When the cadmium zinc chloride CdZn2Cl6 (#15) is calculated with r2SCAN+rVV10 shifted to the HSE06 gap, the n∞ is 1.74, the optical permittivity ε_opt is 3.04, the index of refraction at 589 nm is 1.77, the Δn(λ → ∞) is 0.064, the refractive-index anisotropy at 589 nm is 0.068 and the Abbe value is 40. When K2CaI2Br2 (#71) is calculated with r2SCAN+rVV10 shifted to the HSE06 gap, the n∞ is 1.79, the optical permittivity ε_opt is 3.21, the index of refraction at 589 nm is 1.83, the Δn(λ → ∞) is 0.050, the refractive-index anisotropy at 589 nm is 0.058 and the Abbe value is 28.